Simulation summary

| compound | symmetry | method | bulk elastic modulus [GPa] |
|---|---|---|---|
| GaGeTe<sub>3</sub> | P-31m | LDA | 29 |
| MnFe<sub>4</sub>Ge<sub>3</sub> | Im-3m | PBEsol | 233 |
| Zn<sub>3</sub>PbSe<sub>4</sub> | Pm-3m | HISS | 70 |
| Zn<sub>2</sub>Sn<sub>2</sub>P<sub>3</sub>Sb | C2 | PBEsol | 65 |
| CdBeHg<sub>2</sub>Te<sub>4</sub> | I-42m | r2SCAN | 45 |
| MgZnIn<sub>4</sub>Si<sub>2</sub>N<sub>8</sub> | Amm2 | SevenNet-l3i5 (machine-learned potential) | 150 |
| YScAu2Ga2 | P-3m1 | PBEsol | 106 |
| ZrNbMn2 | Fm-3m | SevenNet-l3i5 (machine-learned potential) | 145 |